Simulation summary

Task: estimate the HSE06-D3(BJ)//r2SCAN+rVV10 result for the etch step (*O)2SiF2 + HF(g) + NH3(g) → (*O)SiF3 + *OH + NH3(g) (HF breaking the Si-O back bond, with NH3 as the proton's relay; once the site has reacted with 2 HF) on dehydroxylated α-quartz SiO2(0001) with siloxane bridges (1.44 nm² supercell) (remark: r2SCAN+rVV10 missed its lab check on barriers; a barrierless path may exist; a higher saddle may lie on the way; the saddle covers only a later part of the step; the saddle covers only part of the step).
Answer: reverse barrier (from the adsorbed products) 0.09 eV

Q: What does HSE06 hybrid DFT give for a regular Si-Si bond near the interface of SiO2 on Si0.5Ge0.5(001) strained to Si (1.6 Å into the Si0.5Ge0.5 from interface 1, total charge 0, reaction: Si-Si + NH3 → Si-NH2 + H-Si) (remark: one path at one site in one model; the bonds that change differ from those named; an end point may not be fully relaxed; not checked against measurements)?
A: The reverse barrier is 1.69 eV.